Simulation summary

We ran PBEsol on Ta₃VMn₄Co₈ in Pm3̄m, #221 and found that its net magnetic moment is 1.44 μB per atom.